Calculated properties

Q: What does DFT-r2SCAN give for a neutral nitrogen-site vacancy (VN) (site 2 of 2) in delta-molybdenum mononitride (P6₃mc) (32-atom cell, N-rich)?
A: The E_f is 2.3 eV.

Task: estimate the MACE-MPA-0 (machine-learned potential) result for a neutral Sb vacancy (site 1 of 3) in Ga2SbAs (P3m1) (36-atom cell, from the pure elements).
Answer: E_f 2.1 eV

Q: What does revPBE give for a neutral germanium antisite on the silicon site (GeSi) in ordered Ge₀.₅Si₀.₅O₂ (P2₁/c) (36-atom cell, from the pure elements) (remark: doubtful: it includes the strain energy of another functional's geometry)?
A: The E_f is 3.0 eV.

Q: What does PET-OMat-S (machine-learned potential) give for a neutral antimony antisite on the arsenic site (SbAs) in InAlAsSb (R3m) (28-atom cell, from the pure elements)?
A: The E_f is 0.5 eV.

Task: estimate the PET-OMat-S (machine-learned potential) result for a neutral sulfur-site vacancy (VS) in ordered PbS₀.₂₅Se₀.₇₅ (Pmmm) (32-atom cell, from the pure elements).
Answer: E_f 2.2 eV

Task: estimate the MACE-MPA-0 (machine-learned potential) result for a neutral As vacancy in PdAs2 (Pa-3) (24-atom cell, Pd-rich).
Answer: E_f 1.2 eV

Q: What does DFT (LDA) give for a neutral Si vacancy (site 1 of 9) in Si3C (P3m1) (36-atom cell, C-rich) (remark: doubtful: it includes the strain energy of another functional's geometry)?
A: The E_f is 0.2 eV.

Task: estimate the DFT (LDA) result for a neutral Se vacancy (next to 3 Mo) in WMoSe4 (P-6m2) (24-atom cell, from the pure elements) (remark: doubtful: it includes the strain energy of another functional's geometry).
Answer: E_f 3.2 eV

Q: What does DFT-PBEsol give for a neutral tantalum-site vacancy (VTa) (site 2 of 2) in tetratantalum hafnium pentacarbide (HfTa₄C₅) (C2/m) (30-atom cell, from the pure elements)?
A: The E_f is 5.1 eV.

Task: estimate the DFT-PBE result for a neutral Si-on-Ge antisite (4-fold site) in Ge3Si3N8 (Imm2) (28-atom cell, from the pure elements).
Answer: E_f -1.8 eV

Q: What does DFT-PBE give for a neutral titanium-site vacancy (VTi) in WTiSi₂ (Imm2) (32-atom cell, from the pure elements)?
A: The E_f is 2.5 eV.

Q: What does MACE-MPA-0 (machine-learned potential) give for a neutral Ge-on-Cd antisite in CdGa2GeN4 (I-4) (32-atom cell, from the pure elements)?
A: The E_f is 0.6 eV.

Task: estimate the DFT-PBEsol result for a neutral Ga-on-Sb antisite in InGaAsSb (P3m1) (36-atom cell, from the pure elements).
Answer: E_f 1.1 eV

Q: What does RPBE give for a neutral tin antisite on the germanium site (SnGe) in ordered Sn₀.₅Ge₀.₅O₂ (Cmmm) (24-atom cell, from the pure elements) (remark: doubtful: it includes the strain energy of another functional's geometry)?
A: The E_f is 0.5 eV.

Task: estimate the PET-OMat-S (machine-learned potential) result for a neutral Si vacancy in GeSi2O6 (C2) (36-atom cell, from the pure elements).
Answer: E_f 15.4 eV

Q: What does DFT-PBE give for a neutral tin antisite on the germanium site (SnGe) in ordered Sn₀.₅Ge₀.₅ (R3̄m) (28-atom cell, Sn-rich)?
A: The E_f is 0.1 eV.

Task: estimate the DFT-PBEsol result for a neutral Au-on-Li antisite (next to 3 As, 4 Au, 3 Ga and 4 Li) in Li4Au2GaAs (R3m) (32-atom cell, from the pure elements).
Answer: E_f 0.9 eV

Task: estimate the PBE+D3(BJ) result for a neutral hydrogen interstitial defect (Hᵢ) in 2H-tantalum(IV) sulfide (24-atom cell, Ta-rich).
Answer: E_f -0.5 eV

Q: What does PET-MAD-S 1.6 (machine-learned potential) give for a neutral hafnium-site vacancy (VHf) in rocksalt hafnium mononitride (32-atom cell, N-rich)?
A: The E_f is -2.2 eV.

Task: estimate the DFT-PBEsol result for a neutral Mg vacancy in LiMgN (Pnma) (24-atom cell, from the pure elements).
Answer: E_f 3.9 eV

Task: estimate the MACE-MPA-0 (machine-learned potential) result for a neutral Ag vacancy (site 2 of 8) in AuAg2 (Cm) (36-atom cell, Au-rich).
Answer: E_f 0.6 eV

Task: estimate the DFT-PBE result for a neutral hydrogen interstitial defect (Hᵢ) in NiAg₂Al₃ (P4/mmm) (24-atom cell, from the pure elements).
Answer: E_f 1.0 eV

Task: estimate the MACE-MPA-0 (machine-learned potential) result for a neutral strontium-site vacancy (VSr) in Sr₂HfRuO₆ (I4/m) (30-atom cell, from the pure elements).
Answer: E_f 5.5 eV

Q: What does PET-OMAD-S (machine-learned potential) give for a neutral tin antisite on the silicon site (SnSi) (site 4 of 6) in Si₃GeSn₂ (P1) (24-atom cell, from the pure elements)?
A: The E_f is 0.0 eV.

Q: What does DFT-PBE give for a neutral scandium antisite on the yttrium site (ScY) in Y₂Sc₂InN₅ (C2/m) (30-atom cell, from the pure elements)?
A: The E_f is -0.3 eV.

Task: estimate the DFT (LDA) result for a neutral F interstitial in Ga2Al3As5 (Cm) (30-atom cell, from the pure elements) (remark: doubtful: it includes the strain energy of another functional's geometry).
Answer: E_f -3.0 eV

Q: What does DFT-PBEsol give for a neutral magnesium interstitial (Mgᵢ) in ordered Mg₀.₅Zn₀.₅Se (R3̄m) (28-atom cell, from the pure elements)?
A: The E_f is -0.2 eV.

Q: What does DFT-r2SCAN give for a neutral titanium-site vacancy (VTi) (site 2 of 3) in Ti₃PtSi₄ (Pm) (32-atom cell, from the pure elements) (remark: doubtful: it includes the strain energy of another functional's geometry)?
A: The E_f is 1.7 eV.

Task: estimate the PBEsol+D3 result for a neutral nitrogen-site vacancy (VN) (next to 2 Al and 2 Ga) in ordered Al₀.₅Ga₀.₅N (P4̄m2) (32-atom cell, from the pure elements) (remark: doubtful: it includes the strain energy of another functional's geometry).
Answer: E_f 5.1 eV

Task: estimate the DFT (LDA) result for a neutral hydrogen interstitial defect (Hᵢ) in InAlGa₂O₆ (P1) (30-atom cell, from the pure elements) (remark: doubtful: it includes the strain energy of another functional's geometry).
Answer: E_f 0.6 eV

Task: estimate the PET-OMat-S (machine-learned potential) result for a neutral copper-site vacancy (VCu) in 2H-copper gallium oxide (P6₃/mmc) (32-atom cell, from the pure elements).
Answer: E_f 0.8 eV

Q: What does DFT-PBEsol give for a neutral sulfur-site vacancy (VS) (6-fold site) in BiTaN₂S (P6̄m2) (30-atom cell, from the pure elements)?
A: The E_f is 1.3 eV.